We ran r2SCAN+rVV10 on rescaled r2SCAN geometries on the V_Si–S complex in NiSi (nickel monosilicide) (Pnma, no. 62) (S coordination: 6 Ni + 2 Si, vacancy E_f included, S ref.: H₂S with H₂ evolved, Si ref.: pure element) (remark: not checked against measurements) and found that its solution energy (without zero-point energy) is 1.15 eV and its solution energy (with zero-point energy from r2SCAN) is 1.06 eV.
When a single interstitial Mo atom in a-Ga₂O₃ (+3 charge state, Fermi level at the middle of the gap, averaged over supercells using the most stable site in each) is calculated with PBEsol on r2SCAN geometries (remark: not checked against measurements; a learned potential made the glass; an electronic state is unsure), the solution energy (against bulk Mo) is -1.66 eV and the solution energy (against a free Mo atom) is -8.78 eV.
When a single interstitial Rh atom in a-Al₂O₃ (+1 charge state, Fermi level at the middle of the gap, averaged over supercells using the most stable site in each) is calculated with r2SCAN (remark: not checked against measurements; a learned potential made the glass), the solution energy (against bulk Rh) is 2.93 eV and the solution energy (against a free Rh atom) is -2.48 eV.
We ran r2SCAN on the point defect Cu(Ta) in tantalum nitride (Ta₄N₅) (I4/m, no. 87) (remark: not checked against measurements) and found that its solution energy (against bulk Cu and bulk Ta) is 3.31 eV.
When a single interstitial Ga atom in a-Ta₄N₅ (inserted into the largest voids, then relaxed, average over sites) is calculated with PBEsol on r2SCAN geometries (remark: not checked against measurements; a learned potential made the glass; the glass settled further at some sites), the solution energy (against bulk Ga) is 0.87 eV.
We ran optB86b-vdW on r2SCAN geometries on the point defect Ptᵢ in titanium aluminum nitride (TiAlN₂) (I4₁/amd, no. 141) (atomically ordered alloy) (remark: not checked against measurements) and found that its solution energy (against bulk Pt) is 9.26 eV.
When one H2 molecule in Si₂₇C₁₈O₄₅H₅₄ supercell representing low-k OSG (SiCOH) with 2 terminal methyls per 3 Si (energetically preferred site in one glass model, centered 3.07 Å from the nearest atom of the unperturbed network, closest approach H–O at 2.88 Å) is calculated with rev-vdW-DF2 on r2SCAN+rVV10 geometries (remark: not checked against measurements; the glass is a bond-switching model), the solution energy (from the free gas, negative if bound) is -0.14 eV.
When the point defect Fᵢ in HfN (hafnium(III) nitride) (Fm-3m, no. 225) (most stable position, F coordination: 4 Hf + 4 N, F precursor: HF, by-product: H₂) is calculated with RPBE on rescaled r2SCAN geometries (remark: not checked against measurements), the solution energy (without zero-point energy) is 3.40 eV and the solution energy (with zero-point energy from r2SCAN) is 3.39 eV.
When a single interstitial Cu atom in a-La₂Hf₂O₇ (charge state 0, averaged over the lowest-energy site in each cell) is calculated with HSE06 on r2SCAN geometries (remark: not checked against measurements; a learned potential made the glass; charge or spin leaves the guest in some cells), the solution energy (against a free Cu atom) is -0.71 eV.
When one H2O molecule in amorphous-phase TiO₂ (energetically preferred site in one glass model, centered 2.18 Å from the nearest atom of the unperturbed network, closest approach H–O at 1.60 Å) is calculated with rev-vdW-DF2 on r2SCAN+rVV10 geometries (remark: not checked against measurements; a learned potential made the glass; for the intact gas, which may also react with the glass), the solution energy (from the free gas, negative if bound) is -0.37 eV.
When one NH3 molecule in amorphous-phase Si₄O₅N₂ (energetically preferred site in one glass model, centered 2.4 Å from the nearest atom of the unperturbed network, closest approach N–Si at 2.04 Å) is calculated with r2SCAN+rVV10 (remark: not checked against measurements; a learned potential made the glass), the solution energy (from the free gas, negative if bound) is -0.86 eV and the zero-point correction to the solution energy is 0.16 eV.
We ran RPBE on r2SCAN geometries on a single interstitial B atom in a-Ta₄N₅ (inserted into the largest voids, then relaxed, average over sites) (remark: not checked against measurements; a learned potential made the glass; the glass settled further at some sites) and found that its solution energy (against bulk B) is 0.40 eV.
We ran PBEsol on rescaled r2SCAN geometries on N trapped at a vacancy of Al in AuAl2 (Fm-3m) (N next to 4 Al, one Au atom moved from its own site to a site of Al, including the vacancy's formation, N taken from N2 gas, removed Al referred to the pure element) (remark: not checked against measurements) and found that its solution energy (without zero-point energy) is 1.75 eV and its solution energy (with zero-point energy from r2SCAN) is 1.76 eV.
When a single interstitial Cu atom in a-Na₂Si₂O₅ (-1 charge state, Fermi level at the middle of the gap, averaged over supercells using the most stable site in each) is calculated with r2SCAN (remark: not checked against measurements; a learned potential made the glass), the solution energy (against bulk Cu) is 3.51 eV and the solution energy (against a free Cu atom) is -0.39 eV.
We ran r2SCAN+rVV10 on one Kr atom in borophosphosilicate glass with three B and two P to 14 Si (modelled as Si28B6P4O75) (at one cell's lowest site, centred 3.02 Å from the nearest atom of the undisturbed glass, closest contact Kr to O 3.15 Å) (remark: not checked against measurements; the glass is a bond-switching model) and found that its solution energy (from the free gas, negative if bound) is -0.23 eV and its zero-point correction to the solution energy is 0.01 eV.
We ran PBE0-D3(BJ) on r2SCAN+rVV10 geometries on one N2 molecule in amorphous-phase SiO₂ (energetically preferred site in one glass model, centered 3.4 Å from the nearest atom of the unperturbed network, closest approach N–O at 3.27 Å) (remark: not checked against measurements; a learned potential made the glass) and found that its solution energy (from the free gas, negative if bound) is -0.32 eV.
We ran RPBE on r2SCAN geometries on the point defect Cu(Zr) in ZrC (zirconium(IV) carbide) (Fm-3m, no. 225) (element-rich limits at μi = μi(pure element) or where a vacancy formation energy reaches zero, other compounds neglected) (remark: not checked against measurements) and found that its solution energy (Zr-rich, Cu from bulk Cu) is 5.81 eV and its solution energy (C-rich, Cu from bulk Cu) is 4.94 eV.
When one triplet O2 molecule in non-crystalline SiBCN with 8 atom % H (represented by Si₂₈B₂₄N₅₄C₈H₁₀) (energetically preferred site in one glass model, centered 2.66 Å from the nearest atom of the unperturbed network, closest approach O–H at 2.27 Å) is calculated with r2SCAN+rVV10 (remark: not checked against measurements; the glass is a bond-switching model; the search can miss sites where the gas takes an electron or reacts; another electronic state may be lower; a lower site may be missing), the solution energy (from the free gas, negative if bound) is -0.33 eV and the zero-point correction to the solution energy is 0.01 eV.
When the point defect Al(Ta) in tantalum nitride (Ta₄N₃) (I4/mmm, no. 139) (ordered alloy, most stable of the symmetry-inequivalent sites) is calculated with optB86b-vdW on r2SCAN geometries (remark: not checked against measurements), the solution energy (against bulk Al and bulk Ta) is 0.85 eV.
When an extra Zn atom in OSG (SiCOH) with a CH3:Si ratio of 1:3 (+2 charge state, Fermi level at the middle of the gap, averaged over supercells using the most stable site in each) is calculated with PBEsol on r2SCAN geometries (remark: not checked against measurements; the glass is a bond-switching model), the solution energy (against bulk Zn) is 3.49 eV and the solution energy (against a free Zn atom) is 1.91 eV.
When one CO2 molecule in a-SiC:H (42 at.% H, Si₄₀C₄₄H₆₀) (energetically preferred site in one glass model, centered 2.25 Å from the nearest atom of the unperturbed network, closest approach O–H at 2.35 Å) is calculated with PBE0-D3(BJ) on r2SCAN+rVV10 geometries (remark: not checked against measurements; the glass is a bond-switching model; for the intact gas, which may also react with the glass), the solution energy (from the free gas, negative if bound) is -0.17 eV.
When the point defect Pᵢ in W (wolfram) (Im-3m, no. 229) (energetically preferred site, P with 6 neighboring W, referenced to P2 gas) is calculated with r2SCAN (remark: not checked against measurements), the solution energy (without zero-point energy) is 4.85 eV and the solution energy (with zero-point energy) is 4.92 eV.
We ran r2SCAN on a single interstitial Cu atom in a-Ru₅₀Ta₅₀ (inserted into the largest voids, then relaxed, average over sites) (remark: not checked against measurements; a learned potential made the glass) and found that its solution energy (against bulk Cu) is 0.39 eV and its solution energy at the easiest hop's saddle (against bulk Cu) is 1.55 eV.
When the V_C–H complex in HfC (hafnium(IV) carbide) (Fm-3m, no. 225) (H neighboring 6 Hf, incl. C vacancy formation, μ_H from H₂(g), μ_C from pure C) is calculated with r2SCAN (remark: not checked against measurements), the solution energy (without zero-point energy) is 0.54 eV and the solution energy (with zero-point energy) is 0.54 eV.